First-principles data

At the RPBE//rev-vdW-DF2 level, the reaction Ir(Cp)* + O* → Ir* + cyclo[CH(O)CHCHCHCH]* on Ir(211) (remark: this method puts whole depositions too far uphill) shows a ΔE_r (each adsorbed species calculated separately) of 0.97 eV.
At the LAK ΔSCF on r2SCAN geometries level, a Ga atom (with a share of the trapped electrons; neighbours O at 1.87, 1.91 and 1.97 Å; nearest metal Ga at 2.54 Å; 3.46 Å from the defect) at interstitial H (charge -1; as a hydroxyl; nearest metals Ga at 2.4 Å, In at 2.7 Å, In at 2.8 Å, Ga at 3.1 Å and Zn at 3.4 Å) in a-In–Ga–Zn–O with cation ratio In:Ga:Zn = 1:3:2 (remark: not checked against measurements; a learned potential made the glass; metals trap two of the electrons, and in HSE06 such forms are almost never as stable as charge +1; without the cell's charged background, about 0.2 eV higher per unit of positive charge) shows a Ga 2p binding energy relative to the average for gallium in the defect-free film of -0.17 eV.
According to r2SCAN+rVV10, PH3 adsorbed on α-quartz SiO2(0001) with 9.7 geminal silanols per nm² (coverage 0.70 per nm², intact) has a shortest nonbonded P···Si distance between adsorbate P and surface Si of 3.82 Å and a largest-magnitude change in P-H bond length on adsorption (signed) of -0.002 Å.
According to r2SCAN on HSE06 geometries, N substituting for O (NO) in baddeleyite (zirconia) (charge 0, spin 1/2, on the O site with 3 Zr at a mean 2.09 Å, about C1 symmetry, nucleus: O with 3 Zr at 2.05 to 2.16 Å, 2.83 Å from the atom with the most spin) (remark: this charge is never the stable one; in a test radical the isotropic part was over 25% off the all-electron value) has an isotropic ¹⁷O hyperfine constant A_iso of -10.1 MHz and an A_dip(¹⁷O) (A∥ = A_iso + 2A_dip) of -5.78 MHz.
According to a collision-limit estimate on ωB97M-V//PBE0-D3(BJ), the gas-phase reaction AgCl(PMe3) → AgCl + PMe3 (remark: not checked against measurements) has a log10 of the upper limit to the high-pressure-limit rate constant (s⁻¹) at 200 °C of -0.9, a log10 of the upper limit to the high-pressure-limit rate constant (s⁻¹) at 300 °C of 2.3 and a log10 of the upper limit to the high-pressure-limit rate constant (s⁻¹) at 400 °C of 4.6.
At the HSE06 level, Rh substituting for Hf (RhHf) in monoclinic hafnium oxide (#14) (μ_i = μ_i(pure element) for every species) (remark: a hybrid suits this metal reservoir poorly; not checked against measurements) shows a formation energy at the VBM for charge state -2 of 15.96 eV and a formation energy at the VBM for charge state -3 of 20.27 eV.
According to PBE0-D3(BJ)//ωB97X-D3(BJ), the gas-phase dissociative ionization e⁻ + C5Me5H → C5Me5 + H⁺ + 2 e⁻ (parent molecule: pentamethylcyclopentadiene) has a thermodynamic energy threshold E_thr at 0 K of 16.76 eV.
At the HSE06 level, an O vacancy near the interface of HfO₂/SiO₂ on Si(110) (1.6 Å into the amorphous SiO2 from interface 2, the first interface of SiO2 with HfO2, at a site bonded to 2 Si) (remark: one site in one model; one charge is only metastable; not converged with the cell's size; this method missed its lab check) shows an E_t − E_v (+1/0), Si of -2.36 eV, a separation of the Si conduction-band bottom from the +1/0 charge-state transition level, E_CBM − ε of 3.48 eV, a +1/0 CTL referenced to the VBM of amorphous SiO₂ of 1.30 eV, an E_C − E_t (+1/0, a-SiO₂) of 6.17 eV, a +1/0 CTL referenced to the VBM of amorphous HfO₂ of 0.50 eV and an E_C − E_t (+1/0, a-HfO₂) of 5.06 eV.
At the ωB97M-V/C-PCM//B3LYP-D4 level, silicon–hydrogen bond hydrolysis in Si(OH)₃-H by liquid water (associative reaction in pure water with 3 more waters included explicitly, alternative to the lowest route found) (remark: this method missed its lab check) shows a Δ‡G at 25 °C (greatest increase from the reactants or any preceding local minimum) of 116.2 kJ/mol.
According to PBEsol, interstitial H in a stack of amorphous SiO2 between Pt(111) electrodes (1.7 Å from the electrode's outer plane at interface 1, 9.9×10¹³ per cm²) (remark: one site in one model; not checked against measurements) has a formation energy at the metal gate Fermi level, chemical potential from H₂ molecules of -0.61 eV.
According to DD-r2SCAN, Tc substituting for Si (TcSi) in 4H-silicon carbide (#186) (Si_k site, net magnetic moment 2 μB when the charge is +1 and 1 μB when it is 0) has an ε(0/+) − E_v of 1.85 eV and an E_c − ε(0/+) of 1.65 eV.
According to r2SCAN+rVV10, the reaction BH3(g) + Cl* → BH2* + HCl(g) (exchange with a surface group; the two bonds swap partners) at a surface Ge atom next to Si on chlorine-terminated Si(001)-2×1 surface (calculated in a cell of 2.36 square nanometers) has a length of the new boron–germanium bond in the reaction product of 2.04 Å.